crystal  space group  method  computed band gap Eg [eV]
Zn16PbGe15Sb32  P-4  HSEsol  0.57
cubic Ga₅In₃O₁₂  Ia-3d  DD-r2SCANH with spin-orbit coupling  4.42